Formula & Space group & System & Method & Result \\
\hline
C2H3AgClN & P21/m & external pressure of 3 GPa & PBEsol+D3 & V/N 10.9 Å3/atom \\
SrMgZn2Ge2 & P-3m1 & - & PBEsol & in-plane ρ0 × λ (⊥ c) 23.39 10⁻¹⁶ Ω m²; c-axis resistivity scaling figure of merit (ρ0λ) 48.78 10⁻¹⁶ Ω m²; isotropic Poisson ratio (VRH) 0.272; polycrystalline longitudinal elastic wave velocity vl 4.244 km s⁻¹; polycrystalline transverse sound velocity 2.376 km s⁻¹; elastic Debye temperature θD 289.3 K \\